We ran HSE06 on r²SCAN geometries on an O atom (bonded to 1 In, 1 Ga and 1 Zn; 2.78 Å from the defect) at an O vacancy holding two H (charge +2; as one H on metal and a hydroxyl; the missing O was bonded to 2 Ga and 2 Zn; nearest metals Ga at 1.8 Å, Ga at 1.9 Å, Zn at 2.6 Å, Zn at 3.4 Å and Zn at 3.6 Å) in InGaZnO4 in a low-density amorphous state at 5.24 g/cm³ (remark: such values missed their lab check; a learned potential made the glass; includes a lasting rearrangement of the glass) and found that its electric quadrupole coupling constant C_Q of the O-17 nucleus is -5.61 MHz.